Calculated properties

Calculations on Sr₃TiPbO₇ (strontium titanium lead oxide) in I4mm with hybrid DFT (HSE06) yield a ρ_calc of 6.130 g cm⁻³, a nearest-neighbor distance averaged over all atoms of 2.136 Å, an a-axis length of 4.074 Å, a unit-cell parameter c of 20.56 Å and an avg. NN distance at the Pb site (6 neighbors) of 2.079 Å.
With DFT (r2SCAN), we obtain for minrecordite ZnCaC₂O₆ a ρ_calc of 3.498 g cm⁻³, a nearest-neighbor distance averaged over all atoms of 1.475 Å, an a-axis length of 4.812 Å, a unit-cell parameter c of 16.01 Å and an avg. NN distance at the Zn site (6 neighbors) of 2.100 Å. Measurements on it find a density of 3.45 g/cm³ (minrecordite, given as specific gravity) and a = 4.818, c = 16.029 Å (minrecordite).
With DFT (r2SCAN), we obtain for ordered SnAs₀.₅P₀.₅ in Amm2 a ρ_calc of 5.985 g cm⁻³, a nearest-neighbor distance averaged over all atoms of 2.659 Å, an a-axis length of 16.40 Å, a b-axis length of 5.557 Å, a unit-cell parameter c of 6.272 Å and an avg. NN distance at the Sn site (5 neighbors) of 2.770 Å.
With DFT (r2SCAN), we obtain for BeCu2PbSe4 in I-42m a ρ_calc of 6.138 g cm⁻³, a nearest-neighbor distance averaged over all atoms of 2.350 Å, an a-axis length of 5.671 Å, a unit-cell parameter c of 11.09 Å and an avg. NN distance at the Pb site (4 neighbors) of 2.750 Å.
With DFT (r2SCAN), we obtain for Au₃Sb₂ (gold antimonide) in Ibam a ρ_calc of 12.29 g cm⁻³, a nearest-neighbor distance averaged over all atoms of 2.757 Å, an a-axis length of 6.695 Å, a b-axis length of 11.42 Å, a unit-cell parameter c of 5.895 Å and an avg. NN distance at the Au site (10 neighbors) of 3.092 Å.
Calculations on the Fe-Tl compound FeTl₂ in I4₁/amd with DFT (PBEsol) yield a ρ_calc of 11.32 g cm⁻³, a nearest-neighbor distance averaged over all atoms of 2.634 Å, an a-axis length of 5.249 Å, a unit-cell parameter c of 9.898 Å and an avg. NN distance at the Tl site (10 neighbors) of 3.277 Å.
With hybrid DFT (HSE06), we obtain for SrMgSn₂O₆ (strontium magnesium tin oxide) in R3 a ρ_calc of 5.816 g cm⁻³, a nearest-neighbor distance averaged over all atoms of 2.092 Å, an a-axis length of 5.471 Å, a unit-cell parameter c of 14.72 Å and an avg. NN distance at the Sr site (6 neighbors) of 2.519 Å.
Calculations on TiNiCl₆ (titanium nickel chloride) in P-31m with r²SCAN+rVV10 yield a ρ_calc of 2.877 g cm⁻³, a nearest-neighbor distance averaged over all atoms of 2.349 Å, an a-axis length of 6.073 Å, a unit-cell parameter c of 5.769 Å and an avg. NN distance at the Ti site (6 neighbors) of 2.345 Å.
With DFT (r2SCAN), we obtain for Pb3WO6 in Fm-3m a ρ_calc of 9.390 g cm⁻³, a nearest-neighbor distance averaged over all atoms of 2.191 Å, an a-axis length of 8.607 Å and a mean first-shell distance at the Pb site of 2.919 Å.
With hybrid DFT (HSE06), we obtain for CaBi₂ZrO₆ (calcium bismuth zirconium oxide) in P-6m2 a ρ_calc of 6.841 g cm⁻³, a nearest-neighbor distance averaged over all atoms of 2.158 Å, an a-axis length of 3.780 Å, a unit-cell parameter c of 12.66 Å and an avg. NN distance at the Zr site (5 neighbors) of 2.099 Å.
With DFT (PBEsol), we obtain for Ag2CuSn2 in C2/m a ρ_calc of 9.057 g cm⁻³, a nearest-neighbor distance averaged over all atoms of 2.756 Å, an a-axis length of 9.391 Å, a b-axis length of 4.108 Å, a unit-cell parameter c of 6.401 Å and a conventional unit cell angle β of 129.9 degrees.
Calculations on Hf₂VSi₂ (hafnium vanadium silicide) in P4/mbm with DFT (r2SCAN) yield a ρ_calc of 9.432 g cm⁻³, a nearest-neighbor distance averaged over all atoms of 2.525 Å, an a-axis length of 6.592 Å, a unit-cell parameter c of 3.760 Å and an avg. NN distance at the V site (4 neighbors) of 2.592 Å.
With DFT (r2SCAN), we obtain for BaWAs₃ (barium tungsten arsenide) in C2/m a ρ_calc of 6.246 g cm⁻³, a nearest-neighbor distance averaged over all atoms of 2.603 Å, an a-axis length of 17.09 Å, a b-axis length of 4.596 Å, a unit-cell parameter c of 7.473 Å and a conventional unit cell angle β of 98.42 degrees.
With DFT (r2SCAN), we obtain for Ni₂Pt₅Si₂Ge₂ in P3m1 a ρ_calc of 12.80 g cm⁻³, a nearest-neighbor distance averaged over all atoms of 2.420 Å, an a-axis length of 3.890 Å, a unit-cell parameter c of 12.81 Å and a mean first-shell distance at the Pt site of 2.813 Å.
Calculations on Ca2Si3O8 in C2/m with hybrid DFT (HSE06) yield a ρ_calc of 3.596 g cm⁻³, a nearest-neighbor distance averaged over all atoms of 1.834 Å, an a-axis length of 11.01 Å, a b-axis length of 5.581 Å, a unit-cell parameter c of 4.667 Å and a conventional unit cell angle β of 109.7 degrees.
With DFT (r2SCAN), we obtain for PtIrNiSi₃ (platinum iridium nickel silicide) in Pm a ρ_calc of 11.09 g cm⁻³, a nearest-neighbor distance averaged over all atoms of 2.370 Å, an a-axis length of 4.917 Å, a b-axis length of 3.378 Å, a unit-cell parameter c of 9.558 Å and a conventional unit cell angle β of 90.12 degrees.
With DFT (r2SCAN), we obtain for cubic antiperovskite Sr3SiO in Pm-3m a ρ_calc of 3.976 g cm⁻³, a nearest-neighbor distance averaged over all atoms of 2.730 Å, an a-axis length of 5.042 Å and an avg. NN distance at the Sr site (2 neighbors) of 2.521 Å.
Calculations on SnMg₂F₆ (tin magnesium fluoride) in P-62m with DFT (r2SCAN) yield a ρ_calc of 3.848 g cm⁻³, a nearest-neighbor distance averaged over all atoms of 2.046 Å, an a-axis length of 5.087 Å, a unit-cell parameter c of 5.417 Å and an avg. NN distance at the Mg site (6 neighbors) of 1.994 Å.
Calculations on pyrochlore Mo₂Y₂O₇ (+0.8% uniaxial strain along [001]) with DFT (r2SCAN) yield a ρ_calc of 5.879 g cm⁻³, a nearest-neighbor distance averaged over all atoms of 2.081 Å, a smallest first-neighbour distance of yttrium of 2.227 Å, a first-shell Y bond distance (max.) of 2.475 Å and a mean transverse strain ε_trans of -0.229 %.
With DFT (r2SCAN), we obtain for TiMn4In in F-43m (remark: doubtful) a ρ_calc of 6.319 g cm⁻³, a nearest-neighbor distance averaged over all atoms of 2.735 Å, an a-axis length of 7.380 Å and an avg. NN distance at the Mn site (6 neighbors) of 2.609 Å.
With DFT (PBEsol), we obtain for Ni7GeSi6 in P4/mmm a ρ_calc of 6.798 g cm⁻³, a nearest-neighbor distance averaged over all atoms of 2.411 Å, an a-axis length of 2.785 Å, a unit-cell parameter c of 20.53 Å and a mean first-shell distance at the Ni site of 2.507 Å.
Calculations on ordered Hf₀.₂₅Zr₁.₇₅BN in Cm with DFT (r2SCAN) yield a ρ_calc of 7.426 g cm⁻³, a nearest-neighbor distance averaged over all atoms of 2.116 Å, an a-axis length of 6.737 Å, a b-axis length of 6.409 Å, a unit-cell parameter c of 9.643 Å and a conventional unit cell angle β of 100.1 degrees.
With DFT (PBEsol), we obtain for BeSe₂ (beryllium selenide) in C2/m (at 2 GPa) a ρ_calc of 5.125 g cm⁻³, a nearest-neighbor distance averaged over all atoms of 2.377 Å and a shortest interatomic distance involving Be of 2.377 Å.
With DFT (PBEsol), we obtain for GdAgOSe in P4/nmm a ρ_calc of 8.364 g cm⁻³, a nearest-neighbor distance averaged over all atoms of 2.506 Å, an a-axis length of 3.946 Å, a unit-cell parameter c of 9.184 Å and an avg. NN distance at the Ag site (8 neighbors) of 2.765 Å.
With DFT (r2SCAN), we obtain for the Ta-Co compound TaCo₃ in Pmmn a ρ_calc of 12.14 g cm⁻³, a nearest-neighbor distance averaged over all atoms of 2.445 Å, an a-axis length of 4.200 Å, a b-axis length of 4.979 Å, a unit-cell parameter c of 4.678 Å and an avg. NN distance at the Co site (12 neighbors) of 2.586 Å. In experiments on TaCo3 (α, Cu3Au type, Pm-3m), the density is 12.25 g/cm³ (X-ray density, metastable phase, X-ray diffraction).
With DFT (PBEsol), we obtain for MgCo₆GaC₂ (magnesium cobalt gallium carbide) in Fm-3m (spins alternating (111) planes) a ρ_calc of 7.703 g cm⁻³ and a nearest-neighbor distance averaged over all atoms of 2.006 Å.
With DFT (r2SCAN), we obtain for the Fe-Co-Pt-Ni compound Fe₂Co₂Pt₄Ni₅ in Cm a ρ_calc of 13.31 g cm⁻³, a nearest-neighbor distance averaged over all atoms of 2.486 Å, an a-axis length of 13.37 Å, a b-axis length of 3.636 Å, a unit-cell parameter c of 9.453 Å and a conventional unit cell angle β of 134.9 degrees.
Calculations on cubic antiperovskite Ca3GeO in Pm-3m (+3% biaxial strain in the (001) plane) with DFT (r2SCAN) yield a ρ_calc of 3.153 g cm⁻³, a nearest-neighbor distance averaged over all atoms of 2.577 Å, a smallest first-neighbour distance of oxygen of 2.332 Å, a first-shell O bond distance (max.) of 2.428 Å and a lattice strain Δd/d_0 of the (001) planes of -1.099 %.
With DFT (r2SCAN), we obtain for Cs2Ag2NiPdSe4 in Pmm2 a ρ_calc of 5.556 g cm⁻³, a nearest-neighbor distance averaged over all atoms of 2.710 Å, an a-axis length of 3.647 Å, a b-axis length of 8.043 Å, a unit-cell parameter c of 9.807 Å and a mean first-shell distance at the Ag site of 3.304 Å.
Calculations on Ge4SnS2Se3 in R-3m with DFT (r2SCAN) yield a ρ_calc of 5.351 g cm⁻³, a nearest-neighbor distance averaged over all atoms of 2.775 Å, an a-axis length of 3.958 Å, a unit-cell parameter c of 48.74 Å and an avg. NN distance at the Ge site (6 neighbors) of 2.767 Å.
Calculations on La2Pd4Sn3Si in P-4m2 with DFT (r2SCAN) yield a ρ_calc of 8.313 g cm⁻³, a nearest-neighbor distance averaged over all atoms of 2.779 Å, an a-axis length of 4.542 Å, a unit-cell parameter c of 10.53 Å and a mean first-shell distance at the Sn site of 2.637 Å.
Calculations on Sc₄ZnC₂Pb in P-6m2 with DFT (r2SCAN) yield a ρ_calc of 5.478 g cm⁻³, a nearest-neighbor distance averaged over all atoms of 2.499 Å, an a-axis length of 3.352 Å, a unit-cell parameter c of 14.85 Å and an avg. NN distance at the Zn site (12 neighbors) of 3.214 Å.